Simulation summary

compound, space group, system, method, VBM depth below vacuum [eV], experiment
MgZr2O5, Cmcm, "(001) surface, ending in O over ZrO, from the bulk band edges", HSE06, 7.41, -
Sr6ZrO8, Fm-3m, "(210) surface, ending in ZrO2 (out of Sr2ZrO2) over O, from the bulk band edges", HSE06, 5.70, -
tin oxide SnO, "Cmce, No. 64", "(001)-oriented surface, Sn-terminated, with O beneath, from the bulk band edges", r2SCAN+rVV10, 5.16, "SnO (P4/nmm): ionisation energy 4.65 eV (film, p-type, measured in air, photoelectron spectroscopy in air)"
SrRuO3, Cm, "(110) surface, ending in Sr over O and Sr, from the bulk band edges", HSE06, 3.32, -